When MnNiSe3S (space group Cm) is calculated with HSE06 hybrid DFT (remark: doubtful), the net moment is 0.42 μB/atom.
We ran r2SCAN meta-GGA on an isolated sheet of Sb2CrS6 (space group C2/m) (1L) and found that its net moment is 0.25 μB/atom.
When an isolated sheet of UNI (space group P4/nmm) (1L) is calculated with MS1, the net moment is 0.67 μB/atom.
When U2Pt2Sn (space group P4/mbm) is calculated with r2SCAN+SOC, the net moment is 0.85 μB/atom.
When K2UBr6 (space group Fm-3m) is calculated with PBEsol+U+SOC, the net moment is 0.17 μB/atom.
We ran r2SCAN meta-GGA on ScMn2Al4 (space group I4/mmm) and found that its net moment is 0.64 μB/atom.
We ran r2SCAN meta-GGA on Mo12CoIr3 (space group Fm-3) and found that its net moment is 0.21 μB/atom.
When the (10-11) facet of rhombohedral holmium oxyfluoride (9.7-Å-thick slab) is calculated with DFT (PBEsol), the net moment is 1.33 μB/atom.
We ran DFT-LDA on the (10-10) facet of NiCu (space group P6_3/mmc) (6.4-Å-thick slab) and found that its net moment is 0.19 μB/atom.
When CsTiTe2 (space group C2/c) is calculated with sX-LDA, the net moment is 0.25 μB/atom.
When an isolated sheet of neodymium(III) bromide (space group Cmcm) (2 monolayers) is calculated with rVV10+SOC, the net moment is 0.75 μB/atom.
We ran r2SCAN meta-GGA on CoAg2Cu2 (space group Fmmm) and found that its net moment is 0.36 μB/atom.
When VCrCl4I2 (space group C2/m) is calculated with r2SCAN meta-GGA (remark: not the ground state), the net moment is 0.62 μB/atom.
When Fe2CoNi3 (space group Cmmm) is calculated with DFT (PBEsol), the net moment is 1.48 μB/atom.
When the (11-20) facet of Rh3NiGa2 (space group P-3m1) (4.2-Å-thick slab) is calculated with DFT (PBEsol), the net moment is 0.05 μB/atom.
When the (010) surface of Mn2HfWO8 (space group Cmmm) (10.5 Å film) is calculated with HSEsol (remark: not the ground state), the net moment is 0.67 μB/atom.